First-principles data

[r2SCAN+rVV10] Ba2BiAt [#227]: density = 6.06 g/cm3, formation energy with respect to competing phases = -25 meV/atom
[r2SCAN+rVV10] Cs2Rb7Br9 [#38]: density = 3.17 g/cm3, formation energy with respect to competing phases = 74 meV/atom, cohesive energy (E_coh) = 3.08 eV per atom
[PBE] BaBi2F8 [I222]: density = 6.92 g/cm3, formation energy with respect to competing phases = 37 meV/atom, cohesive energy (E_coh) = 4.27 eV per atom
[PBE] Nd2Rh3Ge5 [#72]: density = 8.53 g/cm3, formation energy with respect to competing phases = -21 meV/atom, density of states at the Fermi level = 0.55 per eV per atom
[r2SCAN+rVV10] PaCCl [#129]: density = 8.49 g/cm3, formation energy with respect to competing phases = 19 meV/atom, cohesive energy (E_coh) = 6.64 eV per atom
[r²SCAN] Ruddlesden–Popper KEuTiO4 [#129]: density = 5.27 g/cm3, cohesive energy (E_coh) = 5.74 eV per atom
[vdW-DF3-opt2] AgAuF4 (silver tetrafluoroaurate) [#140]: density = 7.11 g/cm3, formation energy with respect to competing phases = -69 meV/atom
[r2SCAN+U] BaNiTeO6 [#149]: density = 5.40 g/cm3
[PBE] ScTa2B6 [R-3m]: density = 9.34 g/cm3, formation energy with respect to competing phases = -137 meV/atom, cohesive energy (E_coh) = 7.28 eV per atom, density of states at the Fermi level = 0.20 per eV per atom
[r²SCAN] ThMnB4 [#55]: density = 8.44 g/cm3, cohesive energy (E_coh) = 6.19 eV per atom, density of states at the Fermi level = 0.315 per eV per atom
[PBE] BaSnAs2 [I-42d], no spin: density = 5.19 g/cm3, cohesive energy (E_coh) = 3.33 eV per atom
[r²SCAN] antiperovskite Lu3AlC: density = 8.92 g/cm3, formation energy with respect to competing phases = -109 meV/atom, cohesive energy (E_coh) = 5.42 eV per atom, density of states at the Fermi level = 0.09 per eV per atom